First-principles data

Crystal  Symmetry  Case  Theory  Remark  Result
cadmoselite (cadmium selenide)  -  point defect Auᵢ, with the pure elements as reservoirs  HSE06  a lower state may be missing; not checked against measurements  defect formation energy with E_F halfway between the VBM and CBM 1.01 eV; energetically most favorable charge state, Fermi level halfway between VBM and CBM 1 e; E_f(q = +1, E_F = E_VBM) 0.21 eV
vapor-phase oxidative addition of PH₃ at the metal center of Ru(dmbd)(CO)₂ leading to RuH(dmbd)(PH₂)(CO)₂  -  dmbd: 2,3-dimethylbutadiene  PBE0-D3(BJ)//ωB97X-D3(BJ)  the same calculation in ωB97M-V missed its lab check on activation energies; a lower saddle may exist  ΔH_TS (298 K, singlet, step 2 of 2, vs. separated reactants) -48.8 kJ/mol
aq. reaction producing SiH₃(OH) + ZrCl(OH)(OSiH₃)₂ from HCl + Zr(OH)(OSiH₃)₃  -  undissociated molecules at 1 mol/L in pure water, no explicit solvent  r2SCAN-D4/SMD//B3LYP-D4  checked against only a few measurements  ΔG of reaction (25 °C) -21.6 kJ/mol
gaseous AgCl(N2)  -  name: chloro(dinitrogen)silver  binary-encounter-Bethe (BEB) theory on G0W0 levels//ωB97X-D3(BJ)  not checked against measurements  rate coefficient for ionization by electron impact (Maxwell–Boltzmann distribution, k_BT_e = 2 eV) 4e-16 m³/s; rate coefficient for ionization by electron impact (Maxwell–Boltzmann distribution, k_BT_e = 3 eV) 3e-15 m³/s; rate coefficient for ionization by electron impact (Maxwell–Boltzmann distribution, k_BT_e = 5 eV) 1.8e-14 m³/s; rate coefficient for ionization by electron impact (Maxwell–Boltzmann distribution, k_BT_e = 10 eV) 8.8e-14 m³/s
added fluorine atom in amorphous TaC  -  in one cell, at the most stable site, with nearby atoms Ta 2.12, Ta 2.15, Ta 2.63 Å away, without zero-point energy  r²SCAN  not checked against measurements; the glass itself settled at a site, which makes this unsure; a most stable site has a host atom moved to another place, and a lower one may have been missed; a learned potential made the glass  dissolution energy per atom from gaseous F₂ at the most stable site -4.63 eV
monoclinic HfO2  P21/c  Mg on Hf's site next to W on Hf's site, charge -2, spin 1, about C1 symmetry, nucleus: O with 1 W at 1.96 Å, 1 Hf at 1.99 Å and 1 Mg at 2.17 Å, 1.96 Å from the atom with the most spin  HSE06  -  ¹⁷O hyperfine coupling (A_xx + A_yy + A_zz)/3 0.56 MHz; ¹⁷O anisotropic HFCC A_aniso (A∥ = A_iso + 2A_aniso) -3.01 MHz; nuclear quadrupole coupling constant of ¹⁷O -2.72 MHz; electric field gradient asymmetry parameter 0.54; site spin magnetisation (Voronoi-cell integration) 0.067 electrons; integrated p spin density inside the atomic PAW sphere 0.018 electrons
reaction Si2H6* → 2 SiH3* on Ni/Si-terminated NiSi(111) precovered with 1.3 iPr-amd per nm²  -  1.54 nm² cell, iPr-amd: N,N'-diisopropylacetamidinate  r2SCAN+rVV10//rev-vdW-DF2  the same calculation in rev-vdW-DF2 missed its lab check on clean surfaces' barriers  reverse activation barrier from the separately adsorbed products 1.81 eV
GaN (gallium nitride)  P6₃mc, No. 186  ordered alloy with aluminum at a site fraction x = 1/8 on the gallium sublattice, wurtzite structure, neutral Ga7AlN8 cell of symmetry P3m1, in tension along [0001], other stresses relaxed  GGA-PBEsol  not checked against measurements; earlier instabilities weren't tested  ideal tensile strength (first maximum of the true stress) 34.5 GPa; nominal tensile strain at the stress maximum 14 %; solute-induced relative change in the host's ideal strength in tension 2.8 %
the gas-phase protolysis TiH2Br2 + H2 → TiH3Br + HBr  -  -  CCSD(T)//ωB97X-D3(BJ)  the same calculation in ωB97M-V missed its lab check on transition metals' reaction enthalpies  enthalpy change from reactants to products at 298 K 206.0 kJ/mol
amorphous Ga-Zn oxide (Ga:Zn = 5:1)  -  O atom (bonded to 3 Ga; 3.00 Å from the defect) at an O vacancy (charge 0; the missing O was bonded to 3 Ga; nearest metals Ga at 1.5 Å, Ga at 1.6 Å, Ga at 2.2 Å, Ga at 3.1 Å and Zn at 3.5 Å)  r²SCAN  such values missed their lab check; a learned potential made the glass  nuclear quadrupole coupling constant C_Q of ¹⁷O 3.83 MHz; quadrupolar asymmetry parameter η_Q 0.51
one added water molecule (whole or as two hydroxyls) in amorphous Ga-Zn oxide (Ga:Zn = 1:1)  -  at a site beside a void where it rests at charge 0 as two hydroxyls, with O bonded to Ga at 1.92 Å, Zn at 2.12 Å, and O bonded to Zn at 2.07 Å, Zn at 2.13 Å, Zn at 2.20 Å  HSE06 (relaxed in HSE06)  a learned potential made the glass; not checked against measurements, and a related check on crystals missed; one site in one model; includes a lasting rearrangement of the glass  E(2 OH) − E(intact molecule) -0.74 eV
Mg at the coincidence interface of Mo(110) with Ti(0001)  -  one solute atom per 1.05 nm², matched at 15:14 surface cells, rotated by 0.4°, Ti strained by 1.4% and -0.6%  GGA-PBEsol  not checked against measurements; an idealized interface, with no sites tried inside the Ti; the partner has distorted; a lower, rearranged form isn't counted  ΔE_seg for the most stable segregation site, bulk Mo substitutional reference (negative = attractive) 0.05 eV
gaseous Pd(OH)(Me-amd)  -  name: (N,N'-dimethylacetamidinato)(hydroxo)palladium  ωB97X-D3(BJ)  -  ZPE 3.955 eV
pristine Cu(111)  -  C atom (in C4H10AlO; bonded to H, O and 2 C) of the adsorbed product of the step AlMe2(OiPr) → AlMe(OiPr)* + Me*, coverage 1.14 per nm²  RPBE ΔSCF on r2SCAN+rVV10 geometries  its lab check passed, but had no case like this; the product may have lower forms  C 1s BE (vs. E_F, one-point calibration to experiment) 286.35 eV
bare Ir(111)  -  ordered monolayer of the phosphonic acid C8H19O3P (R-PO(OH)2 → RPO3* + H2, R = octyl)  optB88-vdW on rev-vdW-DF2 geometries  this kind of calculation missed its lab check  grafting density giving the lowest per-molecule energy (of 3.93, 4.49 and 5.24) 4.49 molecules/nm²
α-quartz silica  P3₂21, No. 154  point defect Ir_Si, charge -2, spin 1/2, about C1 symmetry, nucleus: O with 1 Si at 1.58 Å and 1 Ir at 2.05 Å, part of the defect, 2.05 Å from the atom with the most spin  DD-PBE0 on HSE06 geometries  -  ¹⁷O hyperfine coupling (A_xx + A_yy + A_zz)/3 1.52 MHz; ¹⁷O anisotropic HFCC A_aniso (A∥ = A_iso + 2A_aniso) 0.30 MHz; site spin magnetisation (Voronoi-cell integration) -0.004 electrons
crystalline InAlP₂ (P-4m2) with 3.4×10²⁰ cm⁻³ of Cd impurities at 3.12% In-site occupancy  -  ordered alloy, periodic array of neutral dopants, at the undoped r2SCAN lattice, no spin-orbit coupling  r²SCAN  not checked against measurements  no. of itinerant holes per dopant atom 1
a C vacancy with added H near the interface of SiO2 on the polar faces of 4H-SiC  -  3.8 Å into the 4H-SiC from interface 1, the Si face, (0001), of 4H-SiC against SiO2  HISS  one site in one model; not checked against measurements  energy change on passivation with the atomic chemical potential set by H₂ molecules and the Fermi level at the center of the 4H-SiC bandgap (negative if energy is released) -0.50 eV
fluorinated monoclinic ZrO₂(001) surface bearing 7.5 bridging F/nm², after 1.9 O/nm² were each substituted by 2 F  -  reaction O(surface) + F2(g) → 2 F(surface) + 1/2 O2(g), 1.07 nm² cell  HSE06//r2SCAN+rVV10  not checked against measurements; a rebuilt layer, which a real surface needn't reach  coverage-averaged reaction energy, 0 → this coverage -4.76 eV
*HCOOH → *CHOH + *O over Rh(100)  -  -  rev-vdW-DF2  -  length of the breaking O-C bond in the transition state 1.99 Å; magnitude of the TS imaginary frequency with the slab atoms held fixed 358 cm-1; net QTAIM charge on the adsorbate in the transition state -0.55 e; ΔE_ZPE‡ for the forward reaction -0.05 eV
monoclinic (P21/c) HfO2 with La on 9.38% of the cation sites and V on 9.38% of the cation sites  -  stress-free, one quasi-random Hf26La3V3O64 cell  HSE06  not checked against measurements  mean optical dielectric constant 4.44
amorphous InGaZnO_x (In/Ga/Zn molar ratio 1/1/4)  -  O atom (of a hydroxyl; neighbours Zn at 1.97 Å (which has 4 O), Zn at 2.08 Å (5 O), Zn at 2.21 Å (5 O); H at 0.976 Å; 0.98 Å from the defect) at interstitial H (charge +1; as a hydroxyl; nearest metals Zn at 2.4 Å, Zn at 2.5 Å, Zn at 2.5 Å, Zn at 2.7 Å and In at 3.2 Å)  HSE06 ΔSCF on r2SCAN geometries  a learned potential made the glass; without the cell's charged background, about 0.2 eV higher per unit of positive charge  O 1s binding energy relative to the average for oxygen in the defect-free film 1.75 eV
Al substituting for W adjacent to V_Se in free-standing monolayer 2H-WSe₂  -  -  HSE06  not checked against measurements  pairing energy (neutral defects, positive = bound) 1.10 eV
reactant complex of the gas-phase abstraction Rh(EtCp)(chd) + OH → Rh(cyclo[C(CHCH3)CHCHCHCH])(chd) + H2O  -  doublet; chd: 1,3-cyclohexadiene  PW6B95-D3(BJ)//ωB97X-D3(BJ)  not checked against measurements  enthalpy relative to the separated reactants at 298 K -144.4 kJ/mol
HF₂⁻-induced cleavage of the Si-C bond of SiF₃-CH₂Cl in water (cluster model of an as-deposited or plasma-treated low-k film)  -  3 further explicit waters, etchant at 1 mol/L, associative path  ωB97M-V/C-PCM//B3LYP-D4  this method missed its lab check  overall free-energy barrier ΔG‡ (25 °C, largest climb from the reactants or any earlier minimum) 85.7 kJ/mol; per-bond log10 TST rate (rate in s⁻¹) for 1 M etchant at T = 25 °C -2.2
Si-terminated bare CoSi₂(111) surface (outermost trilayer Si-Co-Si)  -  Si atom (bonded to 3 H and N) of intact adsorbed SiH3(NMe2), coverage 0.91 per nm²  PBEsol ΔSCF on r2SCAN+rVV10 geometries  not checked against measurements; at best metastable, as a reacted form is lower  core-level Si 2p3/2 binding-energy shift (relative to Si bonded to 3 H and N in gaseous SiH3(NMe2), after adding the adsorbate-free surface's work function) -0.28 eV
LaF3(0001)  -  ligand transfer F* + SiHCl(CH3)2 → H* + SiFCl(CH3)2, which hands H to a top La atom (originally bonded to 9 F), 1.33 nm² cell  r2SCAN+rVV10  -  H-La distance of the newly formed bond in the product 2.42 Å
one adsorbed Ta atom on a (110)-oriented Mo substrate compressed by 1.5% along both in-plane directions  -  -  RPBE  the same calculation in r2SCAN+rVV10 missed its lab check on metal adatoms  adsorption energy referenced to the isolated gas-phase atom (negative if bound) -6.356 eV
a 3-atom Sb cluster on β-Si3N4(10-10) with 4.5 NH2 and 4.5 NH per nm²  -  lowest form found, unreacted with the surface  rev-vdW-DF2  the same calculation in r2SCAN+rVV10 missed its lab check  binding energy per atom relative to isolated adatoms (positive = bound) 1.71 eV; binding energy per atom relative to free atoms (positive = bound) 2.28 eV
gaseous Rh(CO)(NO)  -  name: carbonyl(nitrosyl)rhodium  binary-encounter-Bethe (BEB) theory on Hartree-Fock orbitals with an ωB97M-V threshold  not checked against measurements; its ionization threshold is unsure  total electron ionization cross section at 10 eV 0.271 Å²; total electron ionization cross section at 12 eV 0.882 Å²
the aqueous oxidation of the Ge-Si bond of GeH2(SiH3)-SiH3 (a cluster model of SiGe) by H2O2  -  1 further explicit water, etchant at 1 mol/L, multistep oxidation  PBE0-D3(BJ)/SMD//B3LYP-D4  this method missed its lab check; the change with temperature is unreliable; ωB97M-V's barriers for Ge and SiGe are far above those from measured etch rates  per-bond log10 TST rate (rate in s⁻¹) for 1 M etchant at T = 80 °C -9.4
single Pt adatom at a triangular-microfacet step edge (B step) on the (111) face of Ag  -  -  transition-state theory on r2SCAN+rVV10  this method missed its lab check on barriers; the adatom is metastable, as it's lower once it enters or rearranges the surface  hopping rate per path along the step edge, at its foot, at 25 °C 1200 s⁻¹; hopping rate per path along the step edge, at its foot, at 100 °C 84000 s⁻¹; hopping rate per path along the step edge, at its foot, at 250 °C 1e+07 s⁻¹; hopping rate per path along the step edge, at its foot, at 400 °C 1.5e+08 s⁻¹